Calculations on cubic RbGd2F7 [Fd-3m] with PBE yield an enthalpy of formation of -3.8 eV/atom.
With PBE, we obtain for Gd2MnCl [P3m1] a magnetic moment of 1.9 μB per atom.
With r2SCAN, we obtain for Re6BC2 [P63/mmc] a bulk modulus K of 408 GPa.
With r2SCAN, we obtain for orthorhombic Lu3Os8B6 [Fmmm] a density ρ of 15.60 g cm⁻³, a decomposition energy ΔEd (compound minus competing phases) of 73 meV atom⁻¹, a cohesive energy per atom of 7.18 eV/atom and a DOS(EF) of 0.54 per eV per atom.
Calculations on Na4OsO5 [I4/m] with r2SCAN (remark: the magnetic order is undecided) yield a magnetic moment of 0.0 μB per atom.
Calculations on cubic UCo3 [Pm-3m] with r2SCAN yield a largest atom-resolved magnetic moment of 1.32 μ_B, a μ_0M_s of 0.16 T and an absolute value of the spin polarization at EF of 78 %.
Calculations on monoclinic MnFe4F15 [C2/c] with r2SCAN+U yield an enthalpy of formation of -2.7 eV/atom.
Calculations on tetragonal Tl2HgSnS4 [I-42m] with r2SCAN yield an enthalpy of formation of -0.4 eV/atom.
Calculations on hexagonal TaRhSi [P-62m] with r2SCAN yield a density ρ of 11.85 g cm⁻³, a decomposition energy ΔEd (compound minus competing phases) of 107 meV atom⁻¹, a cohesive energy per atom of 6.80 eV/atom and a DOS(EF) of 0.44 per eV per atom.
Calculations on monoclinic In4GaP5 [C2] with r2SCAN yield a cell volume per atom of 25 Å³/atom.
Calculations on tetragonal K3CuO2 [P42/mnm] (spin polarization neglected) with r2SCAN yield a cell volume per atom of 21 Å³/atom.
With r2SCAN, we obtain for rhombohedral ScAlSe3 [R3c] a cell volume per atom of 22 Å³/atom.
Calculations on AlSe [R3m] with HSE06 yield a calculated minimum direct band gap of 2.94 eV.
With r2SCAN, we obtain for tetragonal Sc2Ir4PtAlB2 [P4/mbm] a magnetic moment of 0.0 μB per atom.
Calculations on orthorhombic InS with r2SCAN+rVV10 yield a magnetic moment of 0.0 μB per atom.
Calculations on tetragonal Sc2HfPt5 [P4/mmm] with PBE yield a magnetic moment of 0.0 μB per atom.